{"compound": "tetragonal ScTiSn", "space_group": "#139", "method": "DFT-r2SCAN", "largest local moment [μ_B]": 1.07, "saturation magnetic polarisation J_s [T]": 0.31, "Fermi-level spin polarization magnitude [%]": 51, "energy gain of the FM state over the most stable alternative spin configuration [meV per magnetic atom]": 31}
{"compound": "orthorhombic Ti3GeO", "space_group": "#63", "method": "DFT-r2SCAN", "magnetization M [μB per atom]": 0.00}
{"compound": "AgIn5S8", "space_group": "F-43m", "method": "DFT-r2SCAN", "absorption length at 30.4 nm (TDDFT) [nm]": 33.0, "absorption length at 58.4 nm (TDDFT) [nm]": 15.4, "30.4 nm reflectivity calculated with time-dependent DFT [%]": 0.19, "58.4 nm reflectivity calculated with time-dependent DFT [%]": 5.1}
{"compound": "monoclinic Cu2HgSiSe3S", "space_group": "#8", "method": "DFT-r2SCAN", "density [g/cm³]": 5.99, "energy relative to competing phases [meV atom⁻¹]": 11, "atomization energy per atom [eV per atom]": 3.32}
{"compound": "Ga4SnSb2S", "space_group": "I-42m", "system": "(102) surface", "method": "r2SCAN+rVV10", "specific surface energy [J m-2]": 0.67}
{"compound": "orthorhombic BiTiNbO6", "space_group": "#33", "system": "(110)-oriented surface", "method": "r2SCAN+rVV10", "ionization energy [eV]": 5.82}
{"compound": "tetragonal AuInTe2", "space_group": "#121", "method": "r2SCAN+rVV10", "heat of formation [eV per atom]": -0.28}
{"compound": "rhombohedral MgZnTi2O6", "space_group": "#146", "method": "r2SCANh", "calculated minimum direct energy gap [eV]": 4.72, "density [g/cm³]": 4.59, "energy relative to competing phases [meV atom⁻¹]": 5}